{"compound": "two-layer MoSSe stack with atomic planes S, Mo, Se, Se, Mo, S from bottom to top, in AbA AbA stacking", "system": "under a vertical pressure of 4 GPa, sites lettered from the bottom, anions in capitals", "method": "LDA", "remark": "not checked against measurements", "energy (enthalpy) relative to AbA BcB stacking [meV per unit cell]": 205.45, "interlayer spacing between the facing atomic planes [Å]": 3.400}